First-principles data

According to HSE06//r2SCAN+rVV10, the reaction HBr(g) → HBr(surface, split or whole) on HBr-covered InP(110) (6.1 HBr/nm², initially bare) (1.47 nm^2 surface supercell) (remark: r2SCAN+rVV10 missed its lab check on metals; a rebuilt layer, which a real surface needn't reach) has a coverage-averaged reaction energy, 0 → this coverage of -1.25 eV and a coverage-averaged reaction energy, 4.1 nm⁻² → this coverage of -0.41 eV.
At the r2SCAN+rVV10 level, the reaction N(surface) + 3/2 F2(g) → 3 F(surface) + 1/2 N2(g) on restructured bare (0001)-oriented beta-Si₃N₄ surface after exchanging 2.0 × 10¹⁴ N atoms/cm² for 3 F apiece (1.50 nm^2 surface supercell) (remark: not checked against measurements; a rebuilt layer, which a real surface needn't reach; its edge-sharing tetrahedra may be unusually reactive) shows a coverage-averaged reaction energy, 0 → this coverage of -16.72 eV.
According to rev-vdW-DF2//r2SCAN+rVV10, the reaction 1/2 H2(g) → H(surface) on H-saturated Si(110) (one H bonded to each top Si atom) after 4.8 H per nm² has been adsorbed (1.25 nm^2 surface supercell) (remark: r2SCAN+rVV10 missed its lab check on metals; a rebuilt layer, which a real surface needn't reach) has a coverage-averaged reaction energy, 0 → this coverage of 0.08 eV and a coverage-averaged reaction energy, 3.2 nm⁻² → this coverage of 0.04 eV.
At the r2SCAN+rVV10 level, the reaction 1/2 O2(g) → O(surface) on Ge(100)-p(2×2) + 12.5 O/nm², adsorbed on the bare buckled-dimer surface (1.28 nm^2 surface supercell) (remark: this method missed its lab check on metals; a rebuilt layer, which a real surface needn't reach) shows a coverage-averaged reaction energy, 0 → this coverage of -2.79 eV and a coverage-averaged reaction energy, 9.4 nm⁻² → this coverage of -2.71 eV.
At the RPBE//r2SCAN+rVV10 level, the reaction 1/2 S2(g) → S(surface) on S-covered Al(111) at a coverage of 14.5 S atoms/nm², starting from the clean surface (0.83 nm^2 surface supercell) (remark: r2SCAN+rVV10 missed its lab check; a rebuilt layer, which a real surface needn't reach) shows a coverage-averaged reaction energy, 0 → this coverage of -2.09 eV and a coverage-averaged reaction energy, 10.9 nm⁻² → this coverage of -2.19 eV.
According to RPBE//r2SCAN+rVV10, the reaction F(g) → F(surface) on initially clean RuAl(110) after adsorption of 23.9 F atoms per nm² (1.00 nm^2 surface supercell) (remark: r2SCAN+rVV10 missed its lab check; a rebuilt layer, which a real surface needn't reach; r2SCAN+rVV10's magnetism here may be an artefact) has a coverage-averaged reaction energy, 0 → this coverage of -4.64 eV.
At the r2SCAN+rVV10 level, the reaction HCl(g) → HCl(surface, split or whole) on initially bare Si0.5Ge0.5(100), with buckled dimers (p(2×2)), after adsorbing 6.5 HCl per nm² (1.23 nm^2 surface supercell) (remark: this method missed its lab check on metals; a rebuilt layer, which a real surface needn't reach; one random arrangement of the alloy) shows a coverage-averaged reaction energy, 0 → this coverage of -1.77 eV and a coverage-averaged reaction energy, 4.9 nm⁻² → this coverage of -0.98 eV.
At the rev-vdW-DF2//r2SCAN+rVV10 level, the reaction 1/2 Cl2(g) → Cl(surface) on initially bare Ir(111), after adsorbing 3.9 Cl per nm² (0.76 nm² cell) (remark: r2SCAN+rVV10 missed its lab check) shows a coverage-averaged reaction energy, 0 → this coverage of -1.71 eV and a coverage-averaged reaction energy, 1.3 nm⁻² → this coverage of -1.67 eV.